Calculated properties

Task: estimate the VASP (PBEsol, Makov-Payne) result for threefold vacancy beside Sn and Sc in HfO2 at Δμ(O) = −2 eV.
Answer: thermal trap depth (1st electron) 1.56 eV, first-electron relaxation energy 1.37 eV, optical ionisation energy of the first captured electron 2.92 eV and E_b 1.33 eV

Task: estimate the VASP (PBEsol, Makov-Payne) result for vacancy (CN = 4 site) neighboring Zr and Sc (Y2O3 host, Δμ(O) = −2 eV).
Answer: thermal trap depth (1st electron) 2.10 eV, first-electron relaxation energy 0.890 eV, U (correlation energy) 0.706 eV and E_b -0.120 eV